Simulation summary

| Crystal | Symmetry | Case | Functional | Remark | Result | observed |
|---|---|---|---|---|---|---|
| SnC2O6 | C222 | - | PBE | - | average electron effective mass 0.62 m_0 | - |
| ordered Mg0.5Zn0.5Te | P3m1 | +2.4% biaxial strain in the (0001) plane, other dimensions held | HSE06@PBE | - | calculated Eg^dir 2.061 eV | - |
| Sn3GePb3 | Cm | - | r2SCAN | - | heat of formation 0.13 eV/atom | - |
| Ti2Pt2SiGe | P-4m2 | - | r2SCAN | doubtful | average electron effective mass 0.58 m_0 | - |
| B1 AlN | - | - | LDA | - | calculated band-gap energy 4.45 eV | AlN (phase not stated): band gap 6.28 eV (5 K, direct, optical absorption) |
| Sr2MnGaF9 | P2_1 | - | PBE+U | - | heat of formation -3.54 eV/atom | - |
| PbGePAs | R3m | - | MACE-MPA-0+D3(BJ) (machine-learned potential) | without LO-TO splitting | maximum zone-center phonon frequency (no LO-TO splitting) 362 1/cm | - |
| Cu2ZnSnS3Se | P1 | P1 order with 42% unlike pairs | SevenNet-l3i5+D3(BJ) (machine-learned potential) | - | heat of formation -0.48 eV/atom | - |